First-principles data

EAM (force field) gives Co6Fe4NiPt (Fmm2, No. 42) a G_VRH of 42.84 GPa, a polycrystalline Young's modulus (Hill) of 118.4 GPa, an ω_max(Γ) of the simulation cell of 299.9 cm⁻¹ and an energy of mixing ΔE_mix (reference states: Co3Fe2Ni and Co3Fe2Pt, both in space group Pmm2) of -3.433 meV per atom.

HSE03 gives a 2D sheet of ZnGeCl6 a calculated largest eigenvalue gap in the neighborhood of the Fermi level of 3.680 eV and a calculated ε(lowest unoccupied) − ε(highest occupied) of 3.680 eV.